First-principles data

Crystal  Space group  Case  Method  ΔV/V_0 [%]
Mo3Co3Al2  R32  at 4 GPa  r2SCAN  -1.766